DFT results

formula; system; method; remark; C_Q (e²qQ/h) of ¹¹⁵In [MHz]; EFG asymmetry parameter η
InGaZnO4 with an amorphous structure; "In atom (with a share of the trapped electrons; neighbours O at 2.07, 2.19, 2.33 and 2.43 Å; nearest metal In at 2.92 Å; 2.65 Å from the defect) at interstitial H (charge -1; as a hydroxyl; nearest metals Zn at 2.4 Å, Ga at 2.6 Å, In at 2.6 Å, In at 2.9 Å and Zn at 3.2 Å)"; r2SCAN; "such values missed their lab check, which had only other elements; a learned potential made the glass; it may ionize in a larger cell; metals trap two of the electrons, and in HSE06 such forms are almost never as stable as charge +1; includes a lasting rearrangement of the glass"; -346; 0.26